{"compound": "V_O + 2H defect close to the HfO2/Ge(001) interface", "system": "0.4 Å deep in a-HfO2 from interface 1 (top (001) surface of Ge)", "method": "DFT-r2SCAN", "remark": "one site in one model; shallow levels aren't counted; the passivant doesn't stay bonded at the defect; includes a wider rearrangement of the stack", "stable charge state at the Ge VBM [e]": 2, "q at EF = E_CBM of Ge [e]": 0.00}
{"compound": "Ge DB backed by three Ge atoms near the Ge(111)/GeO2 interface", "system": "d_int = 0.8 Å (in Ge, from interface #2)", "method": "DFT-HSE06", "remark": "one site in one model; shallow levels aren't counted", "stable charge state at the Ge VBM [e]": 0.00, "q at EF = E_CBM of Ge [e]": -1}